Simulation summary

[r2SCAN meta-GGA] Mn3Pd12Sb [No. 123]: electrons per atom (filled shells, Mn 3d) = 5.4, band centre from the Fermi level (filled shells, Mn 3d) = -2.89 eV, electrons per atom (filled shells, Pd 4d) = 9.4, band centre from the Fermi level (filled shells, Pd 4d) = -2.71 eV, electrons per atom (filled shells, Sb 5s) = 1.6, band centre from the Fermi level (filled shells, Sb 5s) = -9.79 eV
[r2SCAN meta-GGA] Ca3Rh [No. 176]: electrons per atom (filled shells, Rh 4d) = 9.1, band centre from the Fermi level (filled shells, Rh 4d) = -1.81 eV
[r2SCAN meta-GGA] Ag3Au4Ga [Immm]: electrons per atom (filled shells, Ga 4p) = 2.5, band centre from the Fermi level (filled shells, Ga 4p) = -4.11 eV
[r2SCAN meta-GGA] BGe3Hf5 [No. 193]: electrons per atom (filled shells, B 2p) = 2.5, band centre from the Fermi level (filled shells, B 2p) = -2.55 eV
[r²SCAN+U] Ba2CoLa2O12W2 [No. 166]: electrons per atom (filled shells, Co 3d) = 7.1, band centre from the valence band top (filled shells, Co 3d) = -2.58 eV, electrons per atom (filled shells, W 5d) = 3.0, band centre from the valence band top (filled shells, W 5d) = -5.32 eV, electrons per atom (filled shells, O 2p) = 5.0, band centre from the valence band top (filled shells, O 2p) = -3.33 eV
[r2SCAN meta-GGA] Pd5Cu6Zn [Immm]: electrons per atom (filled shells, Pd 4d) = 9.5, band centre from the Fermi level (filled shells, Pd 4d) = -2.74 eV, electrons per atom (filled shells, Cu 3d) = 9.8, band centre from the Fermi level (filled shells, Cu 3d) = -2.34 eV, electrons per atom (filled shells, Zn 3d) = 10, band centre from the Fermi level (filled shells, Zn 3d) = -7.28 eV
[r2SCAN meta-GGA] CuNi3Si2Sr2 [No. 156]: electrons per atom (filled shells, Ni 3d) = 9.0, band centre from the Fermi level (filled shells, Ni 3d) = -1.94 eV, electrons per atom (filled shells, Cu 3d) = 9.7, band centre from the Fermi level (filled shells, Cu 3d) = -3.63 eV, electrons per atom (filled shells, Si 3p) = 3.6, band centre from the Fermi level (filled shells, Si 3p) = -3.37 eV
[r2SCAN meta-GGA] BaNiPdGe2 [I-4m2]: electrons per atom (filled shells, Ge 4s) = 1.6, band centre from the Fermi level (filled shells, Ge 4s) = -8.70 eV, electrons per atom (filled shells, Ge 4p) = 3.2, band centre from the Fermi level (filled shells, Ge 4p) = -2.89 eV
[r²SCAN+rVV10] BaRb2Se4U [No. 10]: electrons per atom (filled shells, Rb 4p) = 6.0, band centre from the valence band top (filled shells, Rb 4p) = -11.34 eV, electrons per atom (filled shells, Ba 5p) = 6.0, band centre from the valence band top (filled shells, Ba 5p) = -12.77 eV, electrons per atom (filled shells, U 6d) = 2.3, electrons per atom (filled shells, U 5f) = 2.9
[r²SCAN+rVV10] C11H15N5S [No. 2]: electrons per atom (filled shells, C 2p) = 2.7, band centre from the valence band top (filled shells, C 2p) = -5.34 eV, electrons per atom (filled shells, H 1s) = 0.6, band centre from the valence band top (filled shells, H 1s) = -5.84 eV, electrons per atom (filled shells, N 2p) = 3.7, band centre from the valence band top (filled shells, N 2p) = -4.15 eV
[r2SCAN meta-GGA] B2Nb2W [No. 127]: electrons per atom (filled shells, Nb 4d) = 4.1, band centre from the Fermi level (filled shells, Nb 4d) = -3.32 eV, electrons per atom (filled shells, W 5d) = 4.8, band centre from the Fermi level (filled shells, W 5d) = -2.92 eV, electrons per atom (filled shells, B 2p) = 2.5, band centre from the Fermi level (filled shells, B 2p) = -3.93 eV
[r²SCAN+rVV10] C16H11NOS [No. 9]: electrons per atom (filled shells, C 2p) = 2.8, band centre from the valence band top (filled shells, C 2p) = -4.93 eV, electrons per atom (filled shells, H 1s) = 0.7, band centre from the valence band top (filled shells, H 1s) = -5.87 eV, electrons per atom (filled shells, O 2p) = 4.6, band centre from the valence band top (filled shells, O 2p) = -3.77 eV
[r2SCAN meta-GGA] Fe3GeMo2 [No. 166]: electrons per atom (filled shells, Ge 4p) = 3.1, band centre from the Fermi level (filled shells, Ge 4p) = -4.73 eV
[r2SCAN meta-GGA] Au2CaSb [No. 47]: electrons per atom (filled shells, Au 5d) = 9.8, band centre from the Fermi level (filled shells, Au 5d) = -4.58 eV, electrons per atom (filled shells, Sb 5s) = 1.8, band centre from the Fermi level (filled shells, Sb 5s) = -9.56 eV, electrons per atom (filled shells, Sb 5p) = 4.0, band centre from the Fermi level (filled shells, Sb 5p) = -3.20 eV
[r2SCAN meta-GGA] HfTi3As2 [I4mm]: electrons per atom (filled shells, As 4p) = 3.8, band centre from the Fermi level (filled shells, As 4p) = -4.42 eV
[r2SCAN meta-GGA] Sr2Rh3AgSn4 [P-4m2]: electrons per atom (filled shells, Sn 5p) = 2.9, band centre from the Fermi level (filled shells, Sn 5p) = -2.81 eV
[r2SCAN meta-GGA] Cu2GaPd4Sr [No. 166]: electrons per atom (filled shells, Ga 4p) = 2.1, band centre from the Fermi level (filled shells, Ga 4p) = -4.22 eV
[r²SCAN+rVV10] HISeTl2 [No. 11]: electrons per atom (filled shells, Tl 6s) = 1.9, band centre from the valence band top (filled shells, Tl 6s) = -4.41 eV, electrons per atom (filled shells, Tl 6p) = 1.0, electrons per atom (filled shells, H 1s) = 0.6, band centre from the valence band top (filled shells, H 1s) = -4.80 eV, electrons per atom (filled shells, Se 4p) = 4.4
[r2SCAN meta-GGA] ScRu2Ga [Fm-3m]: electrons per atom (filled shells, Sc 3d) = 1.8, band centre from the Fermi level (filled shells, Sc 3d) = -2.10 eV, electrons per atom (filled shells, Ru 4d) = 7.5, band centre from the Fermi level (filled shells, Ru 4d) = -1.77 eV, electrons per atom (filled shells, Ga 4s) = 1.1, band centre from the Fermi level (filled shells, Ga 4s) = -7.08 eV
[r2SCAN meta-GGA] Au6GaGe [No. 2]: electrons per atom (filled shells, Ge 4s) = 1.8, band centre from the Fermi level (filled shells, Ge 4s) = -7.87 eV, electrons per atom (filled shells, Ge 4p) = 2.6, band centre from the Fermi level (filled shells, Ge 4p) = -4.18 eV
[r2SCAN meta-GGA] Zr(C2O4)(OH)2 [No. 15]: electrons per atom (filled shells, Zr 4d) = 1.7, band centre from the valence band top (filled shells, Zr 4d) = -3.69 eV, electrons per atom (filled shells, H 1s) = 0.3, band centre from the valence band top (filled shells, H 1s) = -5.61 eV, electrons per atom (filled shells, C 2p) = 1.9, band centre from the valence band top (filled shells, C 2p) = -6.35 eV
[r2SCAN meta-GGA] La3N6Nb2 [No. 139]: electrons per atom (filled shells, La 5d) = 1.4, band centre from the Fermi level (filled shells, La 5d) = -3.99 eV, electrons per atom (filled shells, La 4f) = 0.2, band centre from the Fermi level (filled shells, La 4f) = -3.08 eV, electrons per atom (filled shells, Nb 4d) = 2.9, band centre from the Fermi level (filled shells, Nb 4d) = -4.78 eV
[r2SCAN meta-GGA] Ni6Pt3Rh [No. 11]: electrons per atom (filled shells, Ni 3d) = 8.7, band centre from the Fermi level (filled shells, Ni 3d) = -2.16 eV, electrons per atom (filled shells, Rh 4d) = 8.3, band centre from the Fermi level (filled shells, Rh 4d) = -3.05 eV, electrons per atom (filled shells, Pt 5d) = 9.0, band centre from the Fermi level (filled shells, Pt 5d) = -3.80 eV
[r2SCAN meta-GGA] B4ThW [No. 65]: electrons per atom (filled shells, B 2p) = 2.4, band centre from the Fermi level (filled shells, B 2p) = -4.64 eV